DFT results

Within PBEsol+D3(BJ), LaIr2 (Fd-3m) is found to have a bulk modulus K of 211 GPa.

CaBNO5 (P3121) was studied in mTASK, where its direction-averaged hole mass mh (harmonic mean) equals 1.412 m_e.